DFT results

Crystal; System; Method; Remark; Infrared intensity (per cell, summed over both in-plane directions) [km/mol]
H/Si(001)-(2×1); "band of the Si-B stretch of BH2 bonded to two Si (mixed with the wag of BH2 bonded to two Si; motion of the slab's own bonds; the higher in wavenumber of 2 such; one mode per cell) at the reacting site after the step BH3(g) + H* → BH2* + H2(g) (at a surface Si atom), cell area 2.4 nm²"; PBEsol; "not checked against measurements; the product may have lower forms; rough, from few k-points"; 72
amorphous SiO2 surface with 4.1 OH groups per nm²; band of the Si-H stretch of SiH2 bonded to two O (2 modes per cell) at the reacting site after the step O-H* + O-SiH3* → (O)2SiH2* + H2 (earlier: SiH3(NiPr2) binds at O-H and loses NiPr2 as HNiPr2), cell area 1.5 nm²; PBEsol; "not checked against measurements; one small patch, and a learned potential made the glass; the product may have lower forms; rough, from few k-points"; 210